transition-state theory on HSE06-D3(BJ)//r2SCAN+rVV10 run on amorphous SiO2 with 4.1×10¹⁴ OH/cm², reaction O-H* + WCl5 → O-WCl4* + HCl at a full inhibitor layer of bis(dimethylamino)dimethylsilane (bound by SiMe2(NMe2)2 + H* → SiC4H12N* + C2H7N; 2.1 per nm²), 1.45 nm² cell, gas at 10 Pa (remark: not checked against measurements; an unconfirmed saddle; one patch of a glass that a learned potential made; the slab has a lower form; with estimated vibrations) finished: log10 of net reaction events per site per second at 250 °C, disregarding competing reactions = -1.3, log10 of net reaction events per site per second at 400 °C, disregarding competing reactions = -1.0, log10 of net reaction events per site per second at 550 °C, disregarding competing reactions = -0.8
LDA on r2SCAN+rVV10 geometries run on slab model of the orthorhombic Pca21 Hf0.5Zr0.5O2 (001) surface (free-standing, 6 cation layers), polar axis c, Hf and Zr in alternate planes, at -1.5% biaxial strain, with 1 × (OH⁻ added on the positive face and H⁺ added on the negative face) per 26 Å² cell (remark: not checked against measurements; sensitive to the arrangement of H) finished: vacuum level step across the film (positive-polarization side minus negative-polarization side) = -0.42 eV
HSE06 on r2SCAN geometries run on amorphous form of Ga2O3, Ga atom (bonded to 4 O; 3.07 Å from the defect) at an O vacancy (charge 0; the missing O was bonded to 3 Ga; nearest metals Ga at 1.7 Å, Ga at 1.9 Å, Ga at 3.1 Å, Ga at 3.2 Å and Ga at 3.7 Å) (remark: such values missed their lab check; a learned potential made the glass; includes a lasting rearrangement of the glass) finished: ⁷¹Ga NMR quadrupolar coupling parameter C_Q = -23.0 MHz
rev-vdW-DF2 run on O3 adsorbed on Rh(111) precovered with 6.0 Cl per nm², 1.01 nm² cell (remark: this method missed its lab check on clean surfaces; an adsorbed state may be short-lived; it may split as it lands) finished: adsorbate binding energy (negative = attractive) = -2.18 eV
HSE06 on r2SCAN geometries run on a-InGaZnO4 (cooling rate 270 K/ps), In atom (neighbours O at 2.09, 2.09, 2.11, 2.18 and 2.24 Å; nearest metal In at 3.10 Å; 7.96 Å from the defect) at an O vacancy holding one H (charge 0; as H on metal; the missing O was bonded to 2 In, 1 Ga and 1 Zn; nearest metals Ga at 1.8 Å, Zn at 1.8 Å, In at 2.3 Å, In at 3.5 Å and In at 3.6 Å) (remark: a learned potential made the glass; this form is never the stable one in HSE06) finished: atomic s spin population ρs in the PAW sphere = 0.001 electrons, p-electron spin moment of the atom within its PAW sphere = 0.002 electrons, d spin density integrated over the atom's PAW sphere = 0.000 electrons
ωB97M-V//ωB97X-D3(BJ) run on the gas-phase ion-pair formation e⁻ + PtO → Pt⁺ + O⁻ + e⁻ (remark: not checked against measurements; unsure, as CCSD(T) disagrees; includes a large, rough spin-orbit shift) finished: thermodynamic threshold (T = 0 K) = 10.87 eV
r2SCAN run on NiAl (CsCl prototype), Σ5 (310)[001] symmetric tilt GB, Al on Ni site, most stable site, one antisite atom per 0.78 nm² finished: smallest Al-Ni interatomic spacing involving the antisite atom = 2.25 Å, nearest-neighbour Al-Al distance of the antisite atom = 2.60 Å, QTAIM charge of the Al antisite atom = 0.92 e, site volume of the Al antisite atom by Voronoi analysis = 14.4 Å^3
rev-vdW-DF2 on r2SCAN+rVV10 geometries run on amorphous Si2N2O network, one N2 molecule (remark: not checked against measurements; a learned potential made the glass; for the intact gas, which may also react with the glass) finished: E_sol (most stable site, vs. free gas, < 0 if bound, median of 5 cells) = 0.34 eV